We ran RPBE//rev-vdW-DF2 on the reaction SiHOCH$_{3}$* → SiOCH$_{3}$* + H* on Si-terminated ZrSi$_{2}$(021) (axes c < a < b) (remark: the barrier may be too low, as DFT didn't follow the whole path) and found that its E$_{TS}$ − E$_{IS}$, with the adsorbed reactant as initial state is 0.03 eV. When the reaction SiH2Cl2* → SiH2Cl* + Cl* on Co/Si-terminated CoSi2(110) is calculated with rev-vdW-DF2 (remark: this method missed its lab check; it probably has a faster way to split), the E$_{TS}$ − E$_{IS}$, with the adsorbed reactant as initial state is 0.43 eV and the transition-state level on the energy profile, with the gas-phase reactant as zero is 0.00 eV. When the reaction Al(CH2CHCH2)(N(CH3)2)2* → Al(N(CH3)2)2* + CH2CHCH2* on Al-terminated Ni2Al3(10-11) is calculated with rev-vdW-DF2 (remark: this method missed its lab check; the barrier may be too low, as DFT didn't follow the whole path; the barrier may be far too high, as the path may not begin at the reactant's lowest pose), the E$_{TS}$ − E$_{IS}$, with the adsorbed reactant as initial state is 0.64 eV and the transition-state level on the energy profile, with the gas-phase reactant as zero is -2.79 eV. We ran rev-vdW-DF2 on HfF* dissociation into Hf* and F* on the Si-terminated HfSi (210) slab, axes labelled so that b < c < a (remark: this method missed its lab check) and found that its E$_{TS}$ − E$_{IS}$, with the adsorbed reactant as initial state is 1.52 eV. When CH3C(O)CHCCCH* → CH2C(O)CHCCCH* + H* on Rh(100) is calculated with rev-vdW-DF2 (remark: this method missed its lab check), the E$_{TS}$ − E$_{IS}$, with the adsorbed reactant as initial state is 0.41 eV. We ran rev-vdW-DF2 on the reaction TaBr5* → TaBr4* + Br* on Al-terminated Al3Ta(110) precovered with 3.6 CH3CH(CH2)CH3 per nm² (1.4 nm² cell) (remark: this method missed its lab check on clean surfaces' barriers; the layer rearranges into a higher form than its reference, and a lower one may exist) and found that its E$_{TS}$ − E$_{IS}$, with the adsorbed reactant as initial state is 0.53 eV. When the reaction Al(CH3CH(CH2)CH3)3* → Al(CH3CH(CH2)CH3)2* + CH3CH(CH2)CH3* on Al-terminated θ-CuAl2(001) precovered with 1.6 Me-amd per nm² (1.83 nm² cell, Me-amd: N,N'-dimethylacetamidinate) is calculated with rev-vdW-DF2 (remark: this method missed its lab check on clean surfaces' barriers), the E$_{TS}$ − E$_{IS}$, with the adsorbed reactant as initial state is 0.23 eV and the transition-state level on the energy profile, with the gas-phase reactant as zero is -1.24 eV. We ran rev-vdW-DF2 on the reaction Al(CH$_{3}$)$_{2}$Cl* → Al(CH$_{3}$)Cl* + CH$_{3}$* on the Al/Sc termination of Al$_{3}$Sc(111) precovered by CH$_{3}$ at 8.6 per nm² (surface cell area 1.16 nm²) (remark: this method missed its lab check on clean surfaces' barriers) and found that its E$_{TS}$ − E$_{IS}$, with the adsorbed reactant as initial state is 2.18 eV and its transition-state level on the energy profile, with the gas-phase reactant as zero is 1.54 eV. We ran optB88-vdW//rev-vdW-DF2 on the reaction TiO(CH3CH(CH3)O)2* → TiO(CH3CH(CH3)O)* + CH3CH(CH3)O* on N/Ti-terminated TiN(100) (remark: the same calculation in rev-vdW-DF2 missed its lab check) and found that its E$_{TS}$ − E$_{IS}$, with the adsorbed reactant as initial state is 1.92 eV. When the reaction Mo(PhEt)2* → Mo(PhEt)* + PhEt* on Mo(110) precovered with 4.6 NH per nm² (1.75 nm² cell, PhEt: ethylbenzene) is calculated with rev-vdW-DF2 (remark: this method missed its lab check on clean surfaces' barriers; the path may rise further; only an estimate, as no saddle converged), the E$_{TS}$ − E$_{IS}$, with the adsorbed reactant as initial state is 1.19 eV. When the reaction Al(C$_{2}$H$_{5}$)I$_{2}$* → AlI$_{2}$* + C$_{2}$H$_{5}$* on Al/Cu-terminated η2-CuAl(001) (axes b < c < a) is calculated with rev-vdW-DF2 (remark: this method missed its lab check), the E$_{TS}$ − E$_{IS}$, with the adsorbed reactant as initial state is 0.56 eV and the transition-state level on the energy profile, with the gas-phase reactant as zero is -1.77 eV. We ran RPBE//rev-vdW-DF2 on the reaction SiH3N(CH3)2* → SiH2N(CH3)2* + H* on Si-terminated MnP-type RhSi(011) (axes b < a < c) precovered with 3.8 PF3 per nm² (1.58 nm² cell) (remark: the layer rearranges into a higher form than its reference, and a lower one may exist; an adsorbed state may be short-lived; it may split as it lands; the reactant is unbound in this method, so this means little) and found that its E$_{TS}$ − E$_{IS}$, with the adsorbed reactant as initial state is 0.04 eV. When N$_{2}$* cracking to 2 atomic N* on a Ti$_{5}$Si$_{3}$(0001) slab with an Si/Ti mixed termination is calculated with RPBE//rev-vdW-DF2 (remark: the program warned about an electronic state), the E$_{TS}$ − E$_{IS}$, with the adsorbed reactant as initial state is 0.73 eV and the transition-state level on the energy profile, with the gas-phase reactant as zero is -0.76 eV. When the reaction Ir(C2H4)2(Cp)* → Ir(C2H4)2* + (Cp)* on Ir(211) precovered with 7.7 O per nm² (1.82 nm² cell) is calculated with optB88-vdW//rev-vdW-DF2 (remark: the same calculation in rev-vdW-DF2 missed its lab check on clean surfaces' barriers; the barrier may be too high, as the path starts above the reactants' lowest state; a lower path may have been missed; DFT didn't follow the whole path), the E$_{TS}$ − E$_{IS}$, with the adsorbed reactant as initial state is 1.29 eV. When the reaction Ti(cyclo[CCHCHCHCH])(Cp)* → Ti(Cp)* + cyclo[CCHCHCHCH]* on Si/Ti-terminated C54-TiSi2(131) (axes a < b < c) is calculated with optB88-vdW//rev-vdW-DF2 (remark: the same calculation in rev-vdW-DF2 missed its lab check; an adsorbate's ring lies on the surface, and has nearly left its metal; the saddle has no imaginary mode on a rigid slab), the E$_{TS}$ − E$_{IS}$, with the adsorbed reactant as initial state is 0.63 eV. When H abstraction from one dmpd ligand, Ru(dmpd)2* → Ru(CH$_{3}$C(CH)CHC(CH$_{2}$)CH$_{3}$)(dmpd)* + H*, on NH-covered Ru(10$\bar{1}$5) (5.9 nm⁻²) (1.69 nm² cell, dmpd: 2,4-dimethylpentadienyl) is calculated with RPBE//rev-vdW-DF2 (remark: the layer rearranges into a higher form than its reference, and a lower one may exist; the search may have missed a lower arrangement of the layer; the reactant is unbound in this method, so this means little), the E$_{TS}$ − E$_{IS}$, with the adsorbed reactant as initial state is 0.38 eV. We ran rev-vdW-DF2 on the reaction AlH2(EtCp)* → AlH2* + (EtCp)* on Al/Co-terminated CoAl(110) (remark: this method missed its lab check; an adsorbate's ring lies on the surface, and has nearly left its metal; the saddle has no imaginary mode on a rigid slab) and found that its E$_{TS}$ − E$_{IS}$, with the adsorbed reactant as initial state is 0.61 eV. When Al(CH$_{3}$)$_{3}$* → Al(CH$_{3}$)$_{2}$* + CH$_{3}$* on the Al/Rh-terminated RhAl(110) surface with 15.8 preadsorbed Al atoms/nm² (surface cell area 1.01 nm²) is calculated with rev-vdW-DF2 (remark: this method missed its lab check on clean surfaces' barriers; the surface itself rearranges), the E$_{TS}$ − E$_{IS}$, with the adsorbed reactant as initial state is 0.08 eV, the reverse activation barrier from the separately adsorbed products is 0.24 eV and the transition-state level on the energy profile, with the gas-phase reactant as zero is -1.04 eV. When the reaction Al(EtCp)(CH3)2* → Al(CH3)2* + (EtCp)* on Al/Ru-terminated RuAl(110) is calculated with r²SCAN+rVV10//rev-vdW-DF2 (remark: the same calculation in rev-vdW-DF2 missed its lab check; an adsorbate's ring lies on the surface, and has nearly left its metal; the slab's lower magnetic state isn't used; further bonds break past the saddle), the E$_{TS}$ − E$_{IS}$, with the adsorbed reactant as initial state is 0.19 eV. We ran r²SCAN+rVV10//rev-vdW-DF2 on SiFN(CH$_{3}$)$_{2}$* dissociation to N(CH$_{3}$)$_{2}$* + SiF* on Mo$_{5}$Si$_{3}$(110)-Si (remark: the same calculation in rev-vdW-DF2 missed its lab check) and found that its E$_{TS}$ − E$_{IS}$, with the adsorbed reactant as initial state is 1.10 eV. When cleavage of NbCl$_{5}$* into NbCl$_{4}$* + Cl* on a NbSi$_{2}$(10$\bar{1}$2) slab terminated by Si and pre-covered by 3.3 N(CH$_{3}$)$_{2}$ per nm² (surface cell area 1.53 nm²) is calculated with r²SCAN+rVV10//rev-vdW-DF2 (remark: the same calculation in rev-vdW-DF2 missed its lab check on clean surfaces' barriers; the layer rearranges into a higher form than its reference, and a lower one may exist; the saddle has no imaginary mode on a rigid slab; the surface itself rearranges; the search may have missed a lower arrangement of the layer), the E$_{TS}$ − E$_{IS}$, with the adsorbed reactant as initial state is 0.18 eV. We ran optB88-vdW//rev-vdW-DF2 on the reaction Al(N(CH$_{3}$)$_{2}$)2(Cp)* → Al(N(CH$_{3}$)$_{2}$)2* + (Cp)* on Al-terminated NiAl(100) (remark: the same calculation in rev-vdW-DF2 missed its lab check; an adsorbate's ring lies on the surface, and has nearly left its metal) and found that its E$_{TS}$ − E$_{IS}$, with the adsorbed reactant as initial state is 1.11 eV. When the elementary step *SiCl$_{2}$ → *SiCl + *Cl on tetragonal-phase MoSi$_{2}$(110) with mixed Mo/Si termination is calculated with RPBE//rev-vdW-DF2, the E$_{TS}$ − E$_{IS}$, with the adsorbed reactant as initial state is 0.15 eV and the transition-state level on the energy profile, with the gas-phase reactant as zero is -1.60 eV. When SiH$_{2}$Cl$_{2}$(ads) → SiH$_{2}$Cl(ads) + Cl(ads) on NiSi$_{2}$(111) (Si termination, Si precoverage 15.6 nm⁻²) (surface cell area 1.15 nm²) is calculated with RPBE//rev-vdW-DF2 (remark: the reactant is unbound in this method, so this means little), the E$_{TS}$ − E$_{IS}$, with the adsorbed reactant as initial state is 0.85 eV.